Calculated properties

SnZnSe2 (R-3m) by PBEsol → density of states within about 0.2 eV of the Fermi level 0.159 states/eV per atom, mean Fermi velocity 6.172 10⁵ m/s